With r2SCAN+rVV10, we obtain for Bi3InS6 (space group #206) a magnetic moment of 0.00 Bohr magnetons per atom.
Calculations on Ca3ZnO (space group Pm-3m) with PBEsol yield a magnetic moment of 0.00 Bohr magnetons per atom.
Calculations on V3Mo2Re4N8 (space group #31) with r2SCAN yield a magnetic moment of 0.00 Bohr magnetons per atom.
Calculations on KTlSn2O3 (space group R3) with r2SCAN yield a magnetic moment of 0.00 Bohr magnetons per atom.
Calculations on ZrNi4Cu (space group #216) with r2SCAN yield a magnetic moment of 0.00 Bohr magnetons per atom.
With r2SCAN, we obtain for GdCd11O7NS4 (space group #1) (remark: the magnetic order is undecided) a magnetic moment of 0.29 Bohr magnetons per atom.
Calculations on CsRbBa3Mo3Re2O20 (space group #5) with r2SCAN yield a magnetic moment of 0.00 Bohr magnetons per atom.
Calculations on ReAg6Al2 (space group #139) with PBEsol yield a magnetic moment of 0.00 Bohr magnetons per atom.
Calculations on Cu4ScSe4 (space group #164) with r2SCAN yield a magnetic moment of 0.00 Bohr magnetons per atom.
With r2SCAN, we obtain for TaNiGe (space group #216) a magnetic moment of 0.00 Bohr magnetons per atom.
With r2SCAN, we obtain for Cd3O2S (space group Cc) a magnetic moment of 0.00 Bohr magnetons per atom.
Calculations on Ni5Ta11O32 (space group Cmmm) with r2SCAN (remark: the magnetic order is undecided) yield a magnetic moment of 0.19 Bohr magnetons per atom.
With r2SCAN, we obtain for Be3Rh2I12 (space group #177) a magnetic moment of 0.00 Bohr magnetons per atom.
With r2SCAN, we obtain for Th3Co3Sb4 (space group #220) a magnetic moment of 0.30 Bohr magnetons per atom.
Calculations on barium aluminum tantalate (Ba2AlTaO6) (space group #225) with HSEsol yield a magnetic moment of 0.00 Bohr magnetons per atom.
Calculations on Cs2Ga2O(BO3)2 (space group #14) with r2SCAN yield a magnetic moment of 0.00 Bohr magnetons per atom.
Calculations on InTe2Se (space group #11) with r2SCAN+rVV10 yield a magnetic moment of 0.00 Bohr magnetons per atom.
With r2SCAN+U+rVV10, we obtain for CuTcO4 (space group #148) a magnetic moment of 0.00 Bohr magnetons per atom.
Calculations on Rb2BaCu4O8 (space group C2/m) with r2SCAN yield a magnetic moment of 0.00 Bohr magnetons per atom.
Calculations on CuAl3PN5 (space group #113) with r2SCAN+rVV10 yield a magnetic moment of 0.00 Bohr magnetons per atom.
With r2SCAN, we obtain for Ni2AsTe2 (space group #194) a magnetic moment of 0.00 Bohr magnetons per atom.
With r2SCAN+rVV10, we obtain for CdZn2S3 (space group #9) a magnetic moment of 0.00 Bohr magnetons per atom.
Calculations on BaLa2Si28N40 (space group #1) with r2SCAN yield a magnetic moment of 0.00 Bohr magnetons per atom.
Calculations on Bi4Se (space group R-3m) with r2SCAN+D4 yield a magnetic moment of 0.00 Bohr magnetons per atom.